PBE (216 sites) predicts that VV (q = 0) in 3C-SiC with one back Sn and strain components (−2%, −1.1%, −2%) has a zero-field splitting D of 1112 MHz, a rhombic splitting E of 52.4 MHz, a contact coupling a of ¹³C at C1 of 97.4 MHz and a dipolar coupling b of ¹³C at C1 of 17.8 MHz.

PBE (216 sites) predicts that the NV⁻ center in diamond with Si at the back site has a zero-field splitting D of 2152 MHz, a rhombic splitting E of 26.1 MHz, a contact coupling a of ¹³C at C1 of 130 MHz and a dipolar coupling b of ¹³C at C1 of 23.9 MHz.